According to PBE, a two-dimensional structure of WVS₄ has a WF of 5.92 eV.

According to PBEsol, a freestanding sheet of GaSbTe$_3$ (constrained to the InSbTe$_3$ lattice) (remark: doubtful) has a WF of 4.91 eV.

According to PBE, a freestanding sheet of YCl (under an in-plane biaxial strain of +1.2%) has a WF of 4.78 eV.

According to PBE, a freestanding sheet of WTe$_2$ has a WF of 4.37 eV.